Relaxed structures from a DFT study of these cases:
- atomic S on the Al/Co-terminated CoAl(110) surface; 1.5 S atoms/nm²
- subsurface interstitial S under the Al/Co-terminated CoAl(110) surface; 1.5 S atoms/nm²
- inward diffusion of S at the Al/Co-terminated CoAl(110) surface; 1.5 S atoms/nm²
- outward diffusion of S at the Al/Co-terminated CoAl(110) surface; 1.5 S atoms/nm²
- the transition state for diffusion of S into the Al/Co-terminated CoAl(110) surface; 1.5 S atoms/nm²

They can include metastable forms, forms that only their symmetry keeps from distorting, and reference structures, such as a clean host or a free molecule. Many lattices were held, and may come from another functional. Learned potentials proposed many of the starting structures, and made any amorphous part.

A slab (36 Al, 36 Co and 1 S atoms), relaxed in rev-vdW-DF2 with the first 24 atoms held:
73
Lattice="8.509 0 0 -2.8363 8.0223 0 0 0 23.5" pbc="T T F"
Al 0 0 5.5
Co 6.145 0.669 5.5
Al 3.782 1.337 5.5
Co 1.418 2.006 5.5
Al -0.945 2.674 5.5
Co 5.2 3.343 5.5
Al 2.836 4.011 5.5
Co 0.473 4.68 5.5
Al -1.891 5.348 5.5
Co 4.255 6.017 5.5
Al 1.891 6.685 5.5
Co -0.473 7.354 5.5
Co 4.255 0 7.506
Al 1.891 0.669 7.506
Co -0.473 1.337 7.506
Al 5.673 2.006 7.506
Co 3.309 2.674 7.506
Al 0.945 3.343 7.506
Co -1.418 4.011 7.506
Al 4.727 4.68 7.506
Co 2.364 5.348 7.506
Al 0 6.017 7.506
Co -2.364 6.685 7.506
Al 3.782 7.354 7.506
Al 0.001 0 9.504
Co 6.146 0.668 9.512
Al 3.782 1.337 9.506
Co 1.418 2.006 9.514
Al -0.945 2.675 9.503
Co 5.2 3.342 9.51
Al 2.836 4.011 9.506
Co 0.473 4.681 9.514
Al -1.89 5.348 9.504
Co 4.254 6.017 9.511
Al 1.891 6.685 9.504
Co -0.471 7.353 9.514
Al 1.896 0.666 11.529
Co -0.471 1.338 11.505
Al 5.673 2.006 11.522
Co 3.31 2.674 11.508
Al 0.948 3.347 11.529
Co -1.416 4.012 11.505
Al 4.726 4.679 11.522
Co 2.362 5.35 11.508
Al 0.002 6.017 11.53
Co -2.362 6.685 11.505
Al 3.784 7.354 11.523
Co 1.42 8.021 11.509
Al 0.007 0.002 13.513
Co 6.141 0.67 13.508
Al 3.784 1.342 13.528
Co 1.423 2.008 13.509
Al -0.941 2.675 13.516
Co 5.2 3.341 13.505
Al 2.841 4.007 13.527
Co 0.484 4.692 13.529
Al 6.615 5.347 13.518
Co 4.246 6.012 13.504
Al 1.898 6.687 13.532
Co -0.453 7.35 13.529
Co -0.464 1.344 15.433
Co 3.313 2.676 15.449
Co 7.094 3.996 15.427
Co -2.364 6.696 15.423
Co 2.394 5.382 15.505
Co 1.464 8.012 15.506
Al 1.89 0.665 15.642
Al 5.69 2.008 15.644
Al 0.943 3.345 15.64
Al 4.749 4.687 15.637
Al 3.847 7.378 15.636
Al -0.086 5.984 15.701
S 1.652 6.598 17.183

A slab (36 Al, 36 Co and 1 S atoms), relaxed in rev-vdW-DF2 with the first 24 atoms held:
73
Lattice="8.509 0 0 -2.8363 8.0223 0 0 0 23.5" pbc="T T F"
Al 0 0 5.5
Co 6.145 0.669 5.5
Al 3.782 1.337 5.5
Co 1.418 2.006 5.5
Al -0.945 2.674 5.5
Co 5.2 3.343 5.5
Al 2.836 4.011 5.5
Co 0.473 4.68 5.5
Al -1.891 5.348 5.5
Co 4.255 6.017 5.5
Al 1.891 6.685 5.5
Co -0.473 7.354 5.5
Co 4.255 0 7.506
Al 1.891 0.669 7.506
Co -0.473 1.337 7.506
Al 5.673 2.006 7.506
Co 3.309 2.674 7.506
Al 0.945 3.343 7.506
Co -1.418 4.011 7.506
Al 4.727 4.68 7.506
Co 2.364 5.348 7.506
Al 0 6.017 7.506
Co -2.364 6.685 7.506
Al 3.782 7.354 7.506
Al 0.001 0.001 9.508
Co 6.148 0.666 9.511
Al 3.78 1.337 9.499
Co 1.417 2.004 9.522
Al -0.943 2.672 9.504
Co 5.201 3.345 9.507
Al 2.832 4.013 9.499
Co 0.47 4.679 9.518
Al -1.891 5.351 9.504
Co 4.255 6.018 9.513
Al 1.888 6.682 9.499
Co -0.474 7.355 9.521
Al 1.886 0.666 11.544
Co -0.469 1.331 11.528
Al 5.681 2.012 11.506
Co 3.301 2.678 11.494
Al 0.942 3.332 11.539
Co -1.418 4.013 11.501
Al 4.72 4.679 11.516
Co 2.351 5.344 11.506
Al -0.009 6.026 11.539
Co -2.364 6.69 11.523
Al 3.773 7.347 11.52
Co 1.415 8.018 11.496
Al 3.837 1.361 13.433
Co 6.14 0.666 13.502
Al 7.548 2.687 13.518
Co 5.192 3.352 13.503
Al 2.814 4.004 13.516
Co 0.459 4.676 13.513
Al 6.614 5.329 13.508
Co 4.235 5.999 13.505
Al 1.865 6.679 13.516
Co 1.402 1.935 13.622
Co -0.531 7.399 13.628
Al 5.61 7.987 13.552
Co 4.218 0.027 15.4
Co 3.297 2.642 15.397
Co 2.32 5.338 15.442
S 2.199 0.802 15.46
Co 7.933 1.37 15.477
Co 7.06 4.01 15.456
Co 6.055 6.534 15.475
Al 5.652 2.012 15.641
Al 3.723 7.33 15.614
Al 0.897 3.373 15.692
Al 4.662 4.638 15.676
Al -0.031 5.982 15.701
Al 0.469 0.114 17.135

A slab (36 Al, 36 Co and 1 S atoms), relaxed in rev-vdW-DF2 with the first 24 atoms held:
73
Lattice="8.509 0 0 -2.8363 8.0223 0 0 0 23.5" pbc="T T F"
Al 0 0 5.5
Co 6.145 0.669 5.5
Al 3.782 1.337 5.5
Co 1.418 2.006 5.5
Al -0.945 2.674 5.5
Co 5.2 3.343 5.5
Al 2.836 4.011 5.5
Co 0.473 4.68 5.5
Al -1.891 5.348 5.5
Co 4.255 6.017 5.5
Al 1.891 6.685 5.5
Co -0.473 7.354 5.5
Co 4.255 0 7.506
Al 1.891 0.669 7.506
Co -0.473 1.337 7.506
Al 5.673 2.006 7.506
Co 3.309 2.674 7.506
Al 0.945 3.343 7.506
Co -1.418 4.011 7.506
Al 4.727 4.68 7.506
Co 2.364 5.348 7.506
Al 0 6.017 7.506
Co -2.364 6.685 7.506
Al 3.782 7.354 7.506
Al 0 0.001 9.507
Co 6.148 0.667 9.513
Al 3.78 1.337 9.5
Co 1.416 2.005 9.519
Al -0.944 2.672 9.504
Co 5.199 3.344 9.509
Al 2.832 4.014 9.5
Co 0.47 4.68 9.517
Al -1.89 5.348 9.503
Co 4.256 6.017 9.514
Al 1.889 6.682 9.5
Co -0.474 7.354 9.52
Al 1.887 0.663 11.534
Co -0.471 1.334 11.527
Al 5.682 2.014 11.51
Co 3.298 2.679 11.495
Al 0.94 3.338 11.532
Co -1.416 4.01 11.506
Al 4.721 4.676 11.52
Co 2.352 5.349 11.512
Al -0.008 6.027 11.538
Co -2.363 6.684 11.516
Al 3.774 7.346 11.52
Co 1.419 8.018 11.499
Al 3.838 1.363 13.433
Co 6.147 0.669 13.512
Al 7.561 2.678 13.543
Co 5.201 3.347 13.512
Al 2.821 4.009 13.522
Co 0.463 4.681 13.509
Al 6.617 5.324 13.507
Co 4.236 5.999 13.508
Al 1.859 6.69 13.531
Al 5.614 7.974 13.521
Co 1.411 1.951 13.581
Co -0.538 7.405 13.627
Co 4.169 0.065 15.414
S 2.079 0.85 15.437
Co 3.308 2.627 15.397
Co 2.329 5.349 15.447
Co -0.392 1.298 15.493
Co 7.074 4.016 15.464
Co 6.069 6.536 15.476
Al 5.712 1.994 15.64
Al 3.707 7.341 15.598
Al 0.917 3.409 15.683
Al 4.671 4.631 15.673
Al -0.02 5.992 15.7
Al -2.504 7.968 17.276

A slab (36 Al, 36 Co and 1 S atoms), relaxed in rev-vdW-DF2 with the first 24 atoms held:
73
Lattice="8.509 0 0 -2.8363 8.0223 0 0 0 23.5" pbc="T T F"
Al 0 0 5.5
Co 6.145 0.669 5.5
Al 3.782 1.337 5.5
Co 1.418 2.006 5.5
Al -0.945 2.674 5.5
Co 5.2 3.343 5.5
Al 2.836 4.011 5.5
Co 0.473 4.68 5.5
Al -1.891 5.348 5.5
Co 4.255 6.017 5.5
Al 1.891 6.685 5.5
Co -0.473 7.354 5.5
Co 4.255 0 7.506
Al 1.891 0.669 7.506
Co -0.473 1.337 7.506
Al 5.673 2.006 7.506
Co 3.309 2.674 7.506
Al 0.945 3.343 7.506
Co -1.418 4.011 7.506
Al 4.727 4.68 7.506
Co 2.364 5.348 7.506
Al 0 6.017 7.506
Co -2.364 6.685 7.506
Al 3.782 7.354 7.506
Al 0.001 -0.001 9.507
Co 6.139 0.664 9.519
Al 3.78 1.348 9.51
Co 1.421 2.003 9.506
Al 7.554 2.668 9.497
Co 5.2 3.342 9.515
Al 2.837 4.012 9.508
Co 0.472 4.683 9.511
Al -1.882 5.355 9.5
Co 4.253 6.02 9.511
Al 1.896 6.673 9.514
Co -0.465 7.358 9.522
Co 4.253 0.001 11.493
Al 1.891 0.684 11.522
Co 8.03 1.331 11.516
Al 5.669 2.011 11.524
Al 0.887 3.317 11.454
Co -1.418 4.012 11.523
Al 4.787 4.709 11.469
Al 0.009 6.011 11.525
Co -2.351 6.695 11.527
Al 3.785 7.345 11.523
Co 3.292 2.744 11.588
Co 2.392 5.275 11.603
Al -0.002 0.013 13.541
Co 6.161 0.677 13.501
Al 3.809 1.268 13.507
Co 1.463 2.091 13.482
Al 7.56 2.671 13.545
Co 5.125 3.382 13.494
S 2.804 3.957 13.518
Co 0.536 4.635 13.483
Co 4.241 5.962 13.491
Al 1.882 6.761 13.5
Co -0.494 7.354 13.505
Al -1.879 5.34 13.551
Co 2.402 5.232 15.236
Co 3.269 2.739 15.287
Co 4.269 0.019 15.44
Co 8.022 1.33 15.466
Co -1.41 4.01 15.521
Al 0.11 6.023 15.523
Co -2.344 6.696 15.513
Al 5.646 2.019 15.644
Al 3.768 7.319 15.634
Al 1.902 0.703 15.653
Al 4.72 4.676 15.668
Al 0.9 3.312 15.818
Al -1.791 5.396 17.361

A slab (36 Al, 36 Co and 1 S atoms), relaxed in rev-vdW-DF2 with the first 24 atoms held:
73
Lattice="8.509 0 0 -2.8363 8.0223 0 0 0 23.5" pbc="T T F"
Al 0 0 5.5
Co 6.145 0.669 5.5
Al 3.782 1.337 5.5
Co 1.418 2.006 5.5
Al -0.945 2.674 5.5
Co 5.2 3.343 5.5
Al 2.836 4.011 5.5
Co 0.473 4.68 5.5
Al -1.891 5.348 5.5
Co 4.255 6.017 5.5
Al 1.891 6.685 5.5
Co -0.473 7.354 5.5
Co 4.255 0 7.506
Al 1.891 0.669 7.506
Co -0.473 1.337 7.506
Al 5.673 2.006 7.506
Co 3.309 2.674 7.506
Al 0.945 3.343 7.506
Co -1.418 4.011 7.506
Al 4.727 4.68 7.506
Co 2.364 5.348 7.506
Al 0 6.017 7.506
Co -2.364 6.685 7.506
Al 3.782 7.354 7.506
Al 8.495 0.007 9.511
Co 6.142 0.665 9.543
Al 3.786 1.348 9.511
Co 1.396 2.066 9.45
Al 7.541 2.664 9.533
Co 5.2 3.343 9.547
Al 2.859 4.021 9.533
Co 0.495 4.619 9.45
Al 6.614 5.338 9.511
Co 4.258 6.02 9.543
Al 1.905 6.678 9.511
Co -0.473 7.354 9.499
Al 1.794 0.935 11.347
Al 0.098 5.75 11.347
Co -2.305 6.71 11.525
Co 1.359 7.997 11.526
Co 7.998 1.339 11.579
Al 5.646 1.984 11.584
Co 3.326 2.701 11.574
Al 0.946 3.343 11.625
Co 7.075 3.985 11.574
Al 4.755 4.701 11.583
Co 2.403 5.346 11.579
Al 3.782 7.354 11.588
S -0.474 7.353 12.689
Co 6.114 0.667 13.603
Al 7.561 2.677 13.614
Co 5.201 3.344 13.584
Al 2.841 4.009 13.614
Co 4.289 6.019 13.601
Al 8.464 0.006 13.678
Al 3.802 1.366 13.669
Co 1.414 1.989 13.654
Co 0.48 4.697 13.653
Al 6.603 5.322 13.669
Al 1.94 6.68 13.678
Co -0.463 7.362 14.676
Co 8.014 1.361 15.569
Co 3.295 2.678 15.568
Co -1.401 4.008 15.567
Co 2.388 5.327 15.569
Co 4.328 0.038 15.68
Co 6.085 6.647 15.677
Al 5.677 2.046 15.757
Al 0.947 3.344 15.767
Al 4.726 4.642 15.756
Al 3.788 7.353 15.765
Al 1.78 0.908 16.245
Al 0.108 5.779 16.242

A slab (36 Al, 36 Co and 1 S atoms), relaxed in rev-vdW-DF2 with the first 24 atoms held:
73
Lattice="8.509 0 0 -2.8363 8.0223 0 0 0 23.5" pbc="T T F"
Al 0 0 5.5
Co 6.145 0.669 5.5
Al 3.782 1.337 5.5
Co 1.418 2.006 5.5
Al -0.945 2.674 5.5
Co 5.2 3.343 5.5
Al 2.836 4.011 5.5
Co 0.473 4.68 5.5
Al -1.891 5.348 5.5
Co 4.255 6.017 5.5
Al 1.891 6.685 5.5
Co -0.473 7.354 5.5
Co 4.255 0 7.506
Al 1.891 0.669 7.506
Co -0.473 1.337 7.506
Al 5.673 2.006 7.506
Co 3.309 2.674 7.506
Al 0.945 3.343 7.506
Co -1.418 4.011 7.506
Al 4.727 4.68 7.506
Co 2.364 5.348 7.506
Al 0 6.017 7.506
Co -2.364 6.685 7.506
Al 3.782 7.354 7.506
Al 8.486 0.045 9.456
Co 6.126 0.667 9.536
Al 3.773 1.336 9.513
Co 1.411 2.023 9.511
Al 7.546 2.668 9.527
Co 5.189 3.331 9.533
Al 2.839 4.02 9.525
Co 0.479 4.664 9.516
Al 6.629 5.299 9.458
Co 4.258 6.021 9.536
Al 1.892 6.677 9.524
Co -0.456 7.358 9.482
Co -2.247 6.728 11.231
Al 1.869 0.712 11.517
Co 8.003 1.328 11.539
Co 3.296 2.67 11.536
Al 0.921 3.33 11.531
Co 7.067 3.991 11.543
Al 0.01 5.968 11.525
Co 1.369 8.014 11.54
Al 5.641 1.989 11.578
Al 4.709 4.663 11.576
Co 2.36 5.342 11.569
Al 3.741 7.352 11.585
S 5.688 6.484 13.149
Co 1.39 2.051 13.538
Co 0.513 4.605 13.541
Co -0.666 7.308 13.489
Co 5.998 0.645 13.608
Al 3.667 1.28 13.585
Al 7.477 2.633 13.615
Co 5.108 3.259 13.611
Al 2.789 3.933 13.601
Al 1.677 6.694 13.589
Co 3.859 5.946 13.823
Al -0.139 0.436 13.853
Al -1.669 4.91 13.891
Co 5.985 6.64 15.429
Co 3.204 2.603 15.523
Co 1.274 7.966 15.526
Co 2.208 5.338 15.572
Al 1.765 0.621 15.79
Co 7.855 1.427 15.758
Al 5.484 1.922 15.838
Al 0.901 3.314 15.782
Co 7.013 3.806 15.78
Al 4.617 4.591 15.837
Al -0.146 5.983 15.819
Al 3.647 7.375 15.87

A slab (36 Al, 36 Co and 1 S atoms), relaxed in rev-vdW-DF2 with the first 24 atoms held:
73
Lattice="8.509 0 0 -2.8363 8.0223 0 0 0 23.5" pbc="T T F"
Al 0 0 5.5
Co 6.145 0.669 5.5
Al 3.782 1.337 5.5
Co 1.418 2.006 5.5
Al -0.945 2.674 5.5
Co 5.2 3.343 5.5
Al 2.836 4.011 5.5
Co 0.473 4.68 5.5
Al -1.891 5.348 5.5
Co 4.255 6.017 5.5
Al 1.891 6.685 5.5
Co -0.473 7.354 5.5
Co 4.255 0 7.506
Al 1.891 0.669 7.506
Co -0.473 1.337 7.506
Al 5.673 2.006 7.506
Co 3.309 2.674 7.506
Al 0.945 3.343 7.506
Co -1.418 4.011 7.506
Al 4.727 4.68 7.506
Co 2.364 5.348 7.506
Al 0 6.017 7.506
Co -2.364 6.685 7.506
Al 3.782 7.354 7.506
Co 6.141 0.678 9.521
Al 3.777 1.339 9.513
Co 1.412 1.993 9.512
Al 7.557 2.677 9.53
Co 5.198 3.337 9.524
Al 2.841 4.001 9.504
Co 0.475 4.665 9.517
Al 6.61 5.342 9.511
Co 4.268 6.016 9.501
Al 1.903 6.69 9.489
Co -0.489 7.376 9.477
Al 5.658 8.021 9.517
Al 0.006 6.08 11.369
Al 1.864 0.638 11.538
Co 8.018 1.335 11.547
Al 5.655 2.002 11.547
Co 3.286 2.649 11.541
Al 0.956 3.301 11.522
Al 4.694 4.66 11.537
Co 2.382 5.345 11.467
Co 6.113 6.665 11.536
Al 3.763 7.352 11.525
Co 1.399 8.015 11.52
Co -1.419 4.045 11.595
Co 6.082 0.639 13.535
Al 2.795 3.97 13.543
S 0.007 4.953 13.469
Co 4.096 6.012 13.549
Al 1.854 6.69 13.534
Co -0.556 7.213 13.516
Al 3.72 1.27 13.594
Co 1.398 1.879 13.554
Al 7.496 2.571 13.593
Co 5.128 3.271 13.557
Al 6.278 5.334 13.637
Al 5.599 7.976 13.6
Co 0.801 3.747 14.973
Co 8.012 1.36 15.547
Co 3.065 2.639 15.527
Co 6.943 3.919 15.544
Co 2.357 5.376 15.526
Co 1.345 7.894 15.493
Co 6.051 6.614 15.558
Al 1.84 0.518 15.669
Al 5.525 1.934 15.703
Al 4.617 4.593 15.726
Al 3.751 7.391 15.725
Al -0.092 5.946 15.965
Al 0.955 2.668 16.951

A slab (36 Al, 36 Co and 1 S atoms), relaxed in rev-vdW-DF2 with the first 24 atoms held:
73
Lattice="8.509 0 0 -2.8363 8.0223 0 0 0 23.5" pbc="T T F"
Al 0 0 5.5
Co 6.145 0.669 5.5
Al 3.782 1.337 5.5
Co 1.418 2.006 5.5
Al -0.945 2.674 5.5
Co 5.2 3.343 5.5
Al 2.836 4.011 5.5
Co 0.473 4.68 5.5
Al -1.891 5.348 5.5
Co 4.255 6.017 5.5
Al 1.891 6.685 5.5
Co -0.473 7.354 5.5
Co 4.255 0 7.506
Al 1.891 0.669 7.506
Co -0.473 1.337 7.506
Al 5.673 2.006 7.506
Co 3.309 2.674 7.506
Al 0.945 3.343 7.506
Co -1.418 4.011 7.506
Al 4.727 4.68 7.506
Co 2.364 5.348 7.506
Al 0 6.017 7.506
Co -2.364 6.685 7.506
Al 3.782 7.354 7.506
Co 6.145 0.668 9.513
Al 3.784 1.338 9.505
Co 1.419 2.008 9.507
Al 7.562 2.676 9.505
Co 5.199 3.343 9.516
Al 2.838 4.014 9.506
Co 0.472 4.679 9.511
Al 6.616 5.345 9.506
Co 4.255 6.016 9.516
Al 1.892 6.684 9.506
Co -0.474 7.351 9.507
Al 5.67 8.021 9.505
Al 1.89 0.668 11.497
Co -0.474 1.34 11.504
Al 5.677 2.008 11.529
Co 3.314 2.681 11.511
Al 0.944 3.345 11.517
Co 7.089 4.012 11.517
Al 4.727 4.679 11.537
Co 2.364 5.347 11.517
Al 0 6.013 11.517
Co 6.139 6.678 11.511
Al 3.776 7.35 11.529
Co 1.418 8.019 11.504
Co 6.144 0.668 13.51
Al 3.791 1.343 13.499
Co 1.426 1.989 13.474
Al -0.941 2.675 13.545
Co 5.225 3.354 13.54
Al 2.834 4.009 13.548
Co 0.472 4.679 13.498
Al -1.891 5.349 13.547
Co 4.227 6.004 13.54
Al 1.884 6.683 13.545
Co -0.482 7.37 13.474
Al 5.662 8.016 13.498
Co 4.261 0.068 15.424
Co 8.027 1.266 15.424
Co 3.365 2.637 15.429
Co 6.087 6.721 15.429
Al 0.996 3.182 15.539
Co -1.349 4.041 15.518
Co 2.291 5.316 15.519
Al -0.057 6.172 15.539
Al 1.89 0.667 15.644
Al 5.719 2.022 15.664
Al 4.726 4.68 15.654
Al 3.733 7.335 15.663
S 0.487 4.684 17.152

A slab (36 Al, 36 Co and 1 S atoms), relaxed in rev-vdW-DF2 with the first 24 atoms held:
73
Lattice="8.509 0 0 -2.8363 8.0223 0 0 0 23.5" pbc="T T F"
Al 0 0 5.5
Co 6.145 0.669 5.5
Al 3.782 1.337 5.5
Co 1.418 2.006 5.5
Al -0.945 2.674 5.5
Co 5.2 3.343 5.5
Al 2.836 4.011 5.5
Co 0.473 4.68 5.5
Al -1.891 5.348 5.5
Co 4.255 6.017 5.5
Al 1.891 6.685 5.5
Co -0.473 7.354 5.5
Co 4.255 0 7.506
Al 1.891 0.669 7.506
Co -0.473 1.337 7.506
Al 5.673 2.006 7.506
Co 3.309 2.674 7.506
Al 0.945 3.343 7.506
Co -1.418 4.011 7.506
Al 4.727 4.68 7.506
Co 2.364 5.348 7.506
Al 0 6.017 7.506
Co -2.364 6.685 7.506
Al 3.782 7.354 7.506
Al 0 0.001 9.507
Co 6.148 0.666 9.512
Al 3.78 1.337 9.499
Co 1.416 2.004 9.52
Al -0.944 2.672 9.504
Co 5.199 3.344 9.508
Al 2.831 4.014 9.5
Co 0.469 4.679 9.517
Al -1.891 5.349 9.503
Co 4.255 6.017 9.514
Al 1.889 6.682 9.499
Co -0.474 7.354 9.521
Al 1.886 0.664 11.538
Co -0.471 1.333 11.527
Al 5.681 2.013 11.508
Co 3.298 2.678 11.494
Al 0.94 3.336 11.534
Co -1.417 4.011 11.504
Al 4.72 4.676 11.519
Co 2.351 5.347 11.51
Al -0.009 6.027 11.538
Co -2.364 6.685 11.517
Al 3.773 7.345 11.52
Co 1.417 8.018 11.498
Al 3.836 1.361 13.433
Co 6.144 0.667 13.509
Al 7.556 2.68 13.536
Co 5.198 3.347 13.509
Al 2.817 4.006 13.521
Co 0.46 4.679 13.51
Al 6.615 5.324 13.506
Co 4.234 5.997 13.508
Al 1.86 6.686 13.527
Al 5.612 7.974 13.528
Co 1.406 1.945 13.595
Co -0.538 7.402 13.629
Co 4.179 0.056 15.41
S 2.107 0.84 15.443
Co 3.306 2.629 15.397
Co 2.325 5.346 15.446
Co -0.442 1.316 15.487
Co 7.069 4.014 15.461
Co 6.06 6.527 15.476
Al 5.699 1.996 15.638
Al 3.709 7.337 15.603
Al 0.911 3.4 15.686
Al 4.665 4.627 15.674
Al -0.026 5.989 15.699
Al -2.458 8.011 17.237

A slab (36 Al, 36 Co and 1 S atoms), relaxed in rev-vdW-DF2 with the first 24 atoms held:
73
Lattice="8.509 0 0 -2.8363 8.0223 0 0 0 23.5" pbc="T T F"
Al 0 0 5.5
Co 6.145 0.669 5.5
Al 3.782 1.337 5.5
Co 1.418 2.006 5.5
Al -0.945 2.674 5.5
Co 5.2 3.343 5.5
Al 2.836 4.011 5.5
Co 0.473 4.68 5.5
Al -1.891 5.348 5.5
Co 4.255 6.017 5.5
Al 1.891 6.685 5.5
Co -0.473 7.354 5.5
Co 4.255 0 7.506
Al 1.891 0.669 7.506
Co -0.473 1.337 7.506
Al 5.673 2.006 7.506
Co 3.309 2.674 7.506
Al 0.945 3.343 7.506
Co -1.418 4.011 7.506
Al 4.727 4.68 7.506
Co 2.364 5.348 7.506
Al 0 6.017 7.506
Co -2.364 6.685 7.506
Al 3.782 7.354 7.506
Al 2.569 3.935 9.305
Al 3.853 1.314 9.532
Co 5.431 3.114 9.538
Co 4.272 6.32 9.535
Al 1.923 6.739 9.535
Al 0.108 0.054 9.576
Co 6.249 0.701 9.579
Co 1.488 1.967 9.568
Al -0.799 2.682 9.579
Co 0.468 4.745 9.572
Al -1.854 5.379 9.591
Co -0.402 7.373 9.57
S 4.249 4.498 10.451
Co 4.48 0.074 11.613
Al 2.129 0.752 11.638
Co -0.224 1.415 11.648
Co 3.56 2.734 11.605
Al 1.173 3.409 11.626
Co 2.593 5.45 11.605
Al 0.217 6.098 11.65
Al 5.944 2.061 11.71
Co -1.134 4.07 11.657
Co -2.104 6.82 11.662
Al 4.026 7.469 11.711
Al 5.266 4.873 12.232
Co 1.733 2.119 13.637
Co 0.808 4.771 13.645
Al 0.313 0.123 13.71
Co 6.444 0.769 13.712
Al 4.072 1.429 13.673
Al -0.622 2.771 13.705
Al 3.152 4.115 13.723
Al 2.168 6.789 13.677
Co -0.168 7.476 13.658
Co 5.549 3.36 13.838
Al -1.482 5.483 13.838
Co 4.534 6.216 13.844
Co 4.578 0.113 15.609
Co -0.137 1.456 15.635
Co 3.659 2.774 15.626
Co 2.697 5.478 15.629
Co -1.062 4.083 15.68
Co -2.043 6.838 15.681
Al 2.224 0.793 15.813
Al 1.299 3.451 15.814
Al 0.334 6.129 15.836
Al 6.01 2.081 15.937
Al 5.069 4.792 15.91
Al 4.092 7.504 15.937
